Calculated properties

- WO3 (space group P4/nmm), at 8 GPa: MACE-MPA-0 (machine-learned potential) enthalpy relative to the P4/ncc structure 21.36 meV/atom